{"formula": "cubic C", "sg": "Fd-3m, cubic", "case": "(110) facet, 13.8 Å film, hydrogen-capped", "xc": "HSE06@PBE", "calculated E_g (direct) [eV]": 2.719, "measured": "bulk C (diamond, Fd-3m): smallest direct gap 7.3 eV (298 K)"}